Computed values

r²SCAN run on AcPd2Al (space group R-3m) finished: volume = 22.2 Å³ per atom